Computed values

When the (100) face of ThRu2Ge2 (thorium ruthenium germanide) in I4/mmm (8.5-Å-thick slab) is calculated with r2SCAN+rVV10, the surface energy per unit area is 2.21 J m-2.
We ran PBEsol on a (10-10) surface slab of intermetallic MgIn5 (t_film ≈ 10 Å, surface ∥ parent {11-20}_hex, Cd replacing the outermost In) and found that its E_vac − EF is 3.99 eV.
We ran PET-OMat-S (machine-learned potential) on intermetallic IrNi2Au in Pmmm and found that its atomic volume is 13.5 A^3/atom.
We ran PET-OMat-S (machine-learned potential) on Ge7C in P3m1 (remark: without LO-TO splitting) and found that its highest optical phonon frequency at Γ is 576 1/cm.
When a two-dimensional (2D) nanosheet of SnSb2Te4 is calculated with rSCAN, the ionization energy is 5.04 eV.
When ordered Hf0.5Zr0.5PCl in Pm is calculated with LDA, the electron effective mass m* is 0.94 mₑ.
We ran PBE on a neutral Ge vacancy (site 1 of 2) in R8 Ge in R-3 (32-atom cell) and found that its DOS within ~0.4 eV of EF is 0.249 states/eV per atom.
When GaB2N3 in Imm2 is calculated with LDA (remark: doubtful: it includes the strain energy of another functional's geometry), the formation energy per atom is -1.14 eV per atom.
When CdInGaSe4 in I-4 is calculated with r2SCAN, the atomic volume is 27.5 A^3/atom.
When TaNbP2 in C2 is calculated with PBEsol, the lattice parameter a is 4.689 Å, the lattice parameter b is 11.28 Å, the lattice parameter c is 7.412 Å, the volumetric mass density is 8.994 g/cm^3, the mean nearest-neighbour (NN) spacing is 2.513 Å and the lattice angle β of the conventional cell is 108.4 °.
When the (11-20) face of ordered In0.5Ga0.5P0.5As0.5 in R3m (6.2-Å-thick slab) is calculated with HSE06@PBE, the E_vac − E_CBM is 4.39 eV.
We ran PBEsol on a C dopant on a N site (C_N) (site 6 of 8) in ordered Si0.5Ge2.5N4 in Cc (site fraction 1/16) and found that its calculated max. energy gap near EF is 1.548 eV and its calculated E_LUMO − E_HOMO is 0.958 eV.